Calculated properties

| Formula | Space group | Case | Theory | Remark | Formation energy [eV] |
|---|---|---|---|---|---|
| β-Si3N4 | P63/m | neutral Si vacancy, 28-atom cell, Si-rich | DFT-PBE | - | 11.30 |
| BaSrTiSnO6 | #25 | neutral titanium interstitial (Ti_{i}), relative to the pure elements, supercell of 30 atoms | DFT (LDA) | doubtful | 4.08 |
| LiNiAl2 | #225 | neutral lithium-site vacancy (VLi), relative to the pure elements, supercell of 32 atoms | DFT-PBE | - | 0.34 |
| Ni2CuAl3 | #65 | neutral copper antisite on the nickel site (CuNi), relative to the pure elements, supercell of 24 atoms | PET-OMat-S (machine-learned potential) | - | 0.91 |
| InGa2P2As | #8 | neutral arsenic-site vacancy (VAs), relative to the pure elements, supercell of 36 atoms | DFT-r2SCAN | - | 3.61 |
| ordered AlTe0.25Se0.25S0.5 | - | neutral tellurium-site vacancy (VTe) in a sheet, relative to the pure elements, supercell of 32 atoms | DFT-PBEsol | - | 1.78 |
| Ga4NP3 | P-4m2 | neutral P vacancy (site 1 of 2), 32-atom cell, from the pure elements | PET-OMat-S (machine-learned potential) | - | 2.74 |
| 2H-silicon carbide | - | neutral lithium at an interstitial site (Li_{i}), 36-atom supercell at +1.5% equibiaxial strain parallel to (0001), C-rich growth conditions | PET-OMAD-S (machine-learned potential) | - | 1.02 |
| AuIn2 | #129 | neutral indium-site vacancy (VIn) (next to 5 Au and 8 In), 24-atom supercell, In-rich conditions | DFT (LDA) | doubtful: it includes the strain energy of another functional's geometry | 1.32 |
| Heusler MnAu2Al | - | neutral gold-site vacancy (VAu), relative to the pure elements, supercell of 32 atoms | DFT-PBE | - | 0.94 |
| β-TiCl3 | P63/mcm | neutral Ti vacancy, 24-atom cell, Ti-rich | DFT (LDA) | doubtful: it includes the strain energy of another functional's geometry | 2.88 |
| SiGe2 | #156 | neutral germanium-site vacancy (VGe) (site 6 of 8), 36-atom supercell, Ge-rich conditions | MACE-MPA-0 (machine-learned potential) | - | 1.69 |